DFT results

nickel silicide NiSi$_2$ (Fm$\bar{3}$m, no. 225), anti-site disordering, long-range order parameter 0.50, where 1 is ordered and 0 random by GGA-PBEsol (remark: a cell changed shape, which a film might not allow; not fully relaxed) => density of states at the Fermi level 0.34 states/(eV atom), ΔE per atom with respect to the ideal crystal 0.213 eV atom⁻¹